r²SCAN+U gives Tl2Cu3(SeO3)6 (P-1) a density of 5.39 g/cc and an energy relative to the most stable decomposition products of -9 meV per atom.
r²SCAN+rVV10 predicts that BiGeTe3 (P-31m) has a density of 6.48 g/cc, an energy relative to the most stable decomposition products of -28 meV per atom and a cohesive energy of 3.01 eV per atom.
r2SCAN meta-GGA gives Sc2GeS (R-3m) a density of 4.14 g/cc, an energy relative to the most stable decomposition products of 22 meV per atom and a total density of states (TDOS) at EF of 0.20 per eV per atom.
In the lab, Sr5(PO4)3F (P63/m) shows a density of 4.09 g/cm³ (hexagonal, directly measured). r2SCAN meta-GGA predicts that Sr5(PO4)3F (P63/m) has a density of 4.12 g/cc, an energy relative to the most stable decomposition products of -24 meV per atom and a cohesive energy of 5.84 eV per atom.